{"compound": "fluorine-passivated α-Al₂O₃(0001) with 10.2 fluorine atoms per nm²", "system": "ligand transfer F* + Si(CH3)3(NMe2) → NMe2* + SiF(CH3)3, which hands NMe2 to a top Al atom (originally bonded to 2 O and 2 F), simulation cell with a 1.37 nm² cross-section parallel to the surface", "method": "r²SCAN+rVV10", "remark": "the starting site has a lower form", "r(N-Al) at the TS, bond formed [Å]": 1.84, "r(Si-F) at the TS, bond formed [Å]": 1.80, "silicon-nitrogen distance in the transition-state geometry, for the bond that breaks [Å]": 2.50, "fluorine-aluminum distance in the transition-state geometry, for the bond that breaks [Å]": 1.85, "lower bound on ν‡, the imaginary frequency at the saddle point [cm^-1]": 118}